First-principles data

hexagonal lanthanum oxide [P-3m1, No. 164], hafnium-hafnium pair (HfLa–HfLa), charge-state-specific ground-state geometry | HSE06 (remark: depends on the cell's size; it may have changed its form; not checked against measurements) | ΔEf (q = -2, EF = E_VBM) at a hydrostatic volume change ΔV/V0 = -1.5% -16 meV | formation energy at +1% strain under [100] uniaxial stress relative to the unstrained crystal, charge state -2, energetically most favourable orientation, Fermi level at the valence band maximum -115 meV
monoclinic HfO2 [P21/c], Sn on Hf's site next to W on Hf's site, charge 0, spin 1, about C1 symmetry, nucleus: O with 1 W at 2.13 Å and 3 Hf at 2.14 to 2.26 Å, 2.13 Å from the atom with the most spin | HSE06 | Fermi contact hyperfine coupling a_iso of ¹⁷O -0.20 MHz | ¹⁷O dipolar hyperfine coupling T (A∥ = a_iso + 2T) -2.63 MHz | CQ(¹⁷O) -1.95 MHz | EFG asymmetry parameter η 0.31 | net unpaired spin inside the atomic Voronoi polyhedron 0.059 electrons | site-projected net spin of p character (PAW sphere) 0.014 electrons
first intermediate in the aqueous oxidation of the Si-Ge bond of Si(GeH3)(OH)F-GeH3 (a cluster model of SiGe) by HO2⁻, 3 further explicit waters, etchant at 1 mol/L, multistep oxidation; at this point: adduct | ωB97M-V/SMD//B3LYP-D4 | Wiberg bond index (WBI) for the Si-Ge bond to the departing group 0.84 | IAO-derived charge of the silicon center 1.31 e | charge of the departing Ge atom in the intrinsic atomic orbital basis 0.09 e
bare Ru(0001), band of the symmetric Pt-C stretch of CH3 bonded to Pt (one mode per cell) at the reacting site after the step Pt(MeCp)Me3 → C9H15Pt* + H* (Pt(MeCp)Me3 dissociates at a C-H bond of the ring's methyl), 1.0 nm² cell | rev-vdW-DF2 (remark: not checked against measurements; the product may have lower forms) | IR intensity per cell with the field normal to the surface 9.6 km/mol
gaseous NbCl4(NEtMe)⁺, doublet, cation of: tetrachloro(ethylmethylamido)niobium | ωB97X-D3(BJ) (remark: the ion is at best metastable) | widest angle at niobium between Nb–Cl and Nb–N bonds 130 °
orthorhombic Hf0.5Zr0.5O2(100) film on an amorphous SiO2 substrate, O atom (bonded to 1 Si at 1.64 Å, 1 Zr at 2.18 Å and 1 Hf at 2.27 Å; 2.9 Å from the defect's centre; 0.1 Å into the orthorhombic Hf0.5Zr0.5O2 from the interface) at an O vacancy with added Cl (charge -1; 0.1 Å into the amorphous SiO2 from the interface) in a stack | r2SCAN ΔSCF on HSE06 geometries (remark: atoms' shifts narrowly missed their lab check; one small model of the interface; the alloy is an ordered stand-in; includes a wider rearrangement of the stack; atoms move off their sites) | O 1s CLS referenced to the mean line inside the orthorhombic Hf0.5Zr0.5O2 without the defect 0.39 eV
4H-silicon carbide [P63mc, No. 186], boron-beryllium pair (BC–BeSi), 4H polytype, charge 0, spin 1/2, on the hexagonal site of Si and the quasi-cubic site of C, about Cs symmetry, nucleus: C with 4 Si at 1.89 to 1.90 Å, 2.95 Å from the atom with the most spin, mean of 2 alike | r2SCAN on HSE06 geometries (remark: this charge is never the stable one; probably depends on the cell's size) | net unpaired spin inside the atomic Voronoi polyhedron 0.029 electrons
Rh [Fm-3m], solute Sn on the (111) surface, unreconstructed, with the B step (close-packed, with a triangular microfacet), on the vicinal (332) surface with terraces 12.3 Å wide, one Sn per 8.0 Å of step, with Sn in place of a step-edge Rh atom | PBEsol (remark: converged only to about 0.04 eV) | ΔΦ relative to the clean surface 0.01 eV
substitutional nitrogen (N_O) near the interface in an amorphous Al2O3-on-InGa3Zn2O8 stack, both layers amorphous, site with 2 Ga and 1 In neighbors in amorphous InGa3Zn2O8, 1.1 Å away from interface 1 | HSE06 (remark: one site in one model; shallow levels aren't counted; includes a wider rearrangement of the stack; a more oxidized form may be more stable; its depth differs with its charge) | energetically favored charge state with the Fermi level at the top of the valence band of amorphous InGa3Zn2O8 5 e | stable charge state with the Fermi level at the conduction band minimum of a-InGa3Zn2O8 -1 e
CuAl2 [I4/mcm], randomly placed P atoms on Al sites, 6.2 per 100 lattice sites, or 9% of the Al sites | PBEsol | electronic density of states at the Fermi energy, N(EF) 0.29 states/(eV atom)
MgO(111) covered with bridging OH at 13.1 per square nanometre, gain peak (mostly the C-H stretch of CH3 bonded to N; the highest in wavenumber of 3 such) in the infrared difference spectrum (after less before, reacting groups only, field normal to the surface, 20 cm-1 line width) of the step O-H* + Hf(NMe2)4 → O-Hf(NMe2)3* + HNMe2, 0.9 nm² supercell | r2SCAN+rVV10 (remark: such values missed their lab check in r2SCAN+rVV10; the product may have lower forms) | harmonic vibrational frequency 3070 cm⁻¹
anatase titanium dioxide, cobalt replacing titanium (CoTi), charge +2, spin 3/2, about C1 symmetry, nucleus: Co with 6 O at 1.76 to 1.93 Å, part of the defect and with the most spin | r2SCAN on HSE06 geometries (remark: not checked against measurements; a lower, rearranged state exists) | e²Qq/h (⁵⁹Co) -69.0 MHz
Mn at the coherent interface of Ir(111) with Ru(0001), one solute atom per 0.77 nm², matched at 1:1 surface cells, rotated by 0°, Ru strained by 0.5% and 0.5% | PBEsol (remark: the same calculation in r2SCAN missed its lab check; an idealized interface, with no sites tried inside the Ru; the conductor would break within itself first) | change in ideal work of separation per segregant atom, Rice-Wang thermodynamic model, segregant on the Ru fracture surface (negative if embrittling) 1.18 eV
unsupported 6-cation-layer ZrO2 (-111) slab cleaved from the monoclinic P21/c phase, unpassivated slab, 1 Ce in place of Zr per 44 Å² in-plane cell, dopants in the second cation plane from the surface | r2SCAN+rVV10 (remark: not checked against measurements) | dopant-induced mean bond-vector change of cation layer 1 (layers counted from the face near the dopants) 0.05 Å | dopant-induced mean bond-vector change of cation layer 2 (layers counted from the face near the dopants) 0.11 Å | dopant-induced mean bond-vector change of cation layer 3 (layers counted from the face near the dopants) 0.03 Å | dopant-induced mean bond-vector change of cation layer 4 (layers counted from the face near the dopants) 0.01 Å | dopant-induced mean bond-vector change of cation layer 5 (layers counted from the face near the dopants) 0.01 Å | dopant-induced mean bond-vector change of cation layer 6 (layers counted from the face near the dopants) 0.00 Å
In(CH3)3/InAs(110) (clean surface), not dissociated, surface concentration 0.64E14 cm-2 | HSE06-D3//r2SCAN+rVV10 (remark: the same calculation in r2SCAN+rVV10 missed its lab check; partly dissociated, with a bond stretched by over 18%; at best metastable, as a reacted form is lower in r2SCAN+rVV10) | Ead (negative values indicate attraction to the surface) -1.47 eV
cadmium telluride, tantalum replacing cadmium (TaCd) | DD-RSH-CAM (remark: a charge may not be stable) | max. stable charge state q 3 e